{"formula": "β-phase Si3N4(0001) at coverages of 6.0 NH2 nm⁻² and 6.0 NH nm⁻²", "case": "reaction N-GaEt2* + N2H4 → N-GaEt(NHNH2)* + C2H6 (co-reactant's ligand exchange; following N-H* + GaEt3 → N-GaEt2* + C2H6; the grafted Ga is bonded to one N and one NH2 of the surface), cell area 1.50 nm²", "xc": "r2SCAN+rVV10", "new Ga-N bond length in the product [angstrom]": 1.94, "new H-N bond length in the product [angstrom]": 1.02}